{"compound": "BSb", "space_group": "P63/mmc, #194", "method": "r2SCAN+rVV10", "density [g/cm³]": 4.697, "mean distance to the nearest neighbour [Å]": 2.148, "lattice constant a [Å]": 3.720, "mean distance from the Sb site to its 3 nearest neighbours [Å]": 2.148}
{"compound": "WSe2", "system": "ultrathin sheet", "method": "DFT-PBEsol", "remark": "without LO-TO splitting", "highest zone-center phonon [cm-1]": 309}
{"compound": "NbMnCoAl", "space_group": "F-43m", "method": "hybrid DFT (HSE06)", "computed smallest direct gap [eV]": 1.151}
{"compound": "SbTaAs2I2", "space_group": "P-6m2", "method": "LDA (VWN)", "computed band gap [eV]": 0.0}
{"compound": "PbZnSeTe", "space_group": "P3m1", "method": "MACE-MPA-0 (machine-learned potential)", "volume [Å³/atom]": 34}
{"compound": "NiPtIr2Si4", "space_group": "Pm, #6", "method": "LAK", "density of states within about 0.2 eV of the Fermi level [states/eV per atom]": 0.152}
{"compound": "Mg4SnGe", "space_group": "P4/mmm", "method": "DFT-PBE", "remark": "doubtful: the gap is so narrow that the bands may be crossed or inverted", "computed smallest direct gap [eV]": 0.047}
{"compound": "SnPbS2", "space_group": "R-3m, #166", "method": "DFT-PBE", "formation energy [eV/atom]": -0.5}
{"compound": "Cs2PbZnBr6", "space_group": "Pmm2", "method": "HSE06@PBE", "computed band gap [eV]": 2.4}
{"compound": "AlB5N6", "space_group": "P-62m, #189", "system": "at 1 GPa", "method": "PBE+D3(BJ)", "lattice constant a [Å]": 4.523, "lattice constant c [Å]": 6.250, "density [g/cm³]": 2.476, "mean distance to the nearest neighbour [Å]": 1.485, "shortest distance from B to its first shell of neighbours [Å]": 1.411, "longest distance from B to its first shell of neighbours [Å]": 1.509}
{"compound": "YVO2Se2", "space_group": "P-4m2", "system": "at 1.5 GPa", "method": "DFT-PBE", "computed band gap [eV]": 0.0}
{"compound": "AlCuNiRu", "space_group": "P4mm, #99", "system": "-1% uniaxial strain along [001]", "method": "SevenNet-0 (machine-learned potential)", "remark": "doubtful: it relaxed to a cell whose proportions differ from the given one's by over 8%", "energy relative to the unstrained cell [meV/atom]": 0.207, "uniaxial stress, positive in tension [GPa]": -0.538}
{"compound": "ordered Cd0.5Hg0.5Se", "space_group": "P3m1, #156", "system": "+0.5% biaxial strain in the (0001) plane", "method": "PET-MAD-S 1.6 (machine-learned potential)", "volume [Å³/atom]": 30}
{"compound": "double perovskite FeCrLa2O6", "space_group": "R-3, #148", "system": "-2% uniaxial strain along [0001]", "method": "DFT-PBE", "remark": "not the ground state", "lattice constant a [Å]": 5.639, "lattice constant c [Å]": 13.13, "density [g/cm³]": 6.636, "mean distance to the nearest neighbour [Å]": 2.072, "shortest distance from Fe to its first shell of neighbours [Å]": 2.025, "longest distance from Fe to its first shell of neighbours [Å]": 2.025}
{"compound": "V2Ta2CN3", "space_group": "P-6m2, #187", "method": "PET-OMAD-S (machine-learned potential)", "lowest optical phonon at the zone centre (negative if imaginary) [cm⁻¹]": 110.8}
{"compound": "YZnGaO4", "space_group": "R3m", "method": "DFT-PBE", "remark": "without LO-TO splitting", "highest zone-center phonon [cm-1]": 638}